Calculated properties

crystal & symmetry & case & lab value & theory & result \\
\hline
C4H14CaN2O7 & P-1 & - & - & r²SCAN+rVV10 & elastic constant (C44) 8.1 GPa; elastic constant (C55) 8.8 GPa; elastic constant (C66) 4.3 GPa; elastic constant (C14) 1.6 GPa; elastic constant (C15) 2.2 GPa; elastic constant (C16) 0.9 GPa \\
tetragonal AuPd$_{2}$Fe & No. 123 & - & - & DFT-r2SCAN & plasma frequency 3.13 eV; rms Fermi velocity 4.27 ×10⁵ m/s; resistivity times mean free path 22.7 ×10⁻¹⁶ Ω m²; lowest plasma frequency 3.00 eV; highest plasma frequency 3.39 eV; resistivity times mean free path along best axis 18.5 ×10⁻¹⁶ Ω m² \\
orthorhombic MnSO$_{3}$·3H$_{2}$O & No. 19 & - & - & r²SCAN+U+rVV10 & hole mass (along c) 24 m_e; hole mass (along b) 44 m_e \\
Pa2O2Se & P-3m1 & - & - & DFT-r2SCAN & interband ε2 (0.5 eV) 41; interband ε2 (0.75 eV) 29; interband ε2 (1 eV) 26; interband ε2 (1.25 eV) 21; interband ε2 (1.5 eV) 17; interband ε2 (2 eV) 8.0 \\
orthorhombic Ru$_{2}$ScSi & No. 63 & 99Ru Mössbauer spectroscopy & - & DFT-r2SCAN & isomer shift against Ru metal (Ru) -0.27 mm/s; quadrupole coupling (Ru) -0.35 mm/s; field gradient Vzz (Ru) -4.47 ×10²¹ V/m²; field gradient's asymmetry (Ru) 0.71 \\
orthorhombic Ga$_{2}$Cu$_{5}$Pd & No. 55 & - & - & DFT-r2SCAN & nearest neighbours (Cu–Cu) 2.54 Å; nearest neighbours (Cu–Ga) 2.55 Å; nearest neighbours (Pd–Ga) 2.59 Å \\
orthorhombic W$_{2}$ZrO$_{8}$ & No. 31 & - & - & DFT-r2SCAN & electrons per atom (filled shells, Zr 4d) 1.6; band centre from the valence band top (filled shells, Zr 4d) -3.26 eV; electrons per atom (filled shells, W 5d) 3.1; band centre from the valence band top (filled shells, W 5d) -3.62 eV; electrons per atom (filled shells, O 2p) 4.8; band centre from the valence band top (filled shells, O 2p) -2.06 eV \\
tetragonal La$_{4}$PS$_{3}$ & No. 139 & - & - & r²SCAN+rVV10 & elastic constant (C11) 205 GPa; elastic constant (C12) 25.2 GPa; elastic constant (C13) 25.5 GPa; elastic constant (C33) 205 GPa; elastic constant (C44) 29.0 GPa; elastic constant (C66) 29.5 GPa \\
TiS2 & R-3m & - & TiS2 (A (low-temperature solid), P-3m1): formation enthalpy = -407.1 kJ/mol (298 K) & r²SCAN+rVV10 & formation energy -1.49 eV/atom \\
tetragonal SnBaAs$_{2}$ & No. 122 & - & - & r²SCAN+rVV10 & mean Bader basin volume (Ba) 29.5 Å³; mean Bader basin volume (Sn) 24.2 Å³; mean Bader basin volume (As) 35.4 Å³ \\
orthorhombic AlRu$_{6}$Ti$_{5}$ & No. 71 & - & - & DFT-r2SCAN & mean Bader basin volume (Ti) 9.0 Å³; mean Bader basin volume (Ru) 19.9 Å³; mean Bader basin volume (Al) 6.1 Å³ \\
orthorhombic MoLa$_{3}$O$_{7}$ & No. 31 & - & - & r²SCAN+U & mean Bader basin volume (La) 18.4 Å³; mean Bader basin volume (Mo) 9.4 Å³; mean Bader basin volume (O) 14.2 Å³ \\